Calculated properties

According to DFT (r2SCAN), a free-standing 0.77 nm diameter [010] nanowire of Cu3Al [Pmmn] (with the a axis shorter than b, 20 atoms per repeat, as Al5Cu15) (remark: not checked against measurements) has an energy per atom relative to the bulk crystal at 0 K of 0.709 eV/atom and an excess energy normalized by the nominal surface area at 0 K of 1.82 J/m^2.
According to r²SCAN+rVV10, a shorted capacitor of tetragonal (P4mm) BaTiO3 (001) on SrO-ended SrRuO3(001) and under TiN(001) (17 cation planes thick, ending in TiO2, cubic perovskite SrRuO3 and rock-salt TiN strained to fit the film, abrupt single-domain model, polarized away from the top interface, reached by spontaneous reversal from the opposite polarity) (remark: not checked against measurements; the top electrode is strained by up to 6.1%; sensitive to spin; carriers spilled into the film in r2SCAN+rVV10, so barriers and fields reflect a pinned band edge, not the interface) has an E⊥ in the film (normal to the film plane, negative if opposing P) of 0.3 MV/cm.
According to hybrid DFT (HSE06), the Y_Zr-Y_Zr associate in m-zirconium dioxide (charge -1, spin 1/2, about C1 symmetry, nucleus: O with 2 Zr at 2.00 to 2.14 Å and 1 Y at 2.18 Å, 2.87 Å from the atom with the most spin) (remark: this charge is never the stable one) has a smallest-magnitude principal value of the ¹⁷O hyperfine tensor of -0.99 MHz, a ¹⁷O HFC principal value Aii (second largest in magnitude) of -1.30 MHz, a largest-magnitude principal value of the ¹⁷O hyperfine tensor of -18.5 MHz and a core-polarization contribution to the ¹⁷O isotropic hyperfine coupling constant of 4.76 MHz.
According to ωB97M-V/C-PCM//B3LYP-D4, the aqueous cleavage of the Si-O bond of Si(OH)3-OSO2OH (a cluster model of SiO2 in sulfuric acid) by H3PO4 with H3O⁺ (extra explicit H2O: 3, etchant: 1 mol/L, preassociated, mechanism: associative, path: alternative to lowest found) (remark: this method missed its lab check) has a free energy of activation ΔG_act (25 °C, max. rise from reactants or any prior minimum) of 43.4 kJ/mol.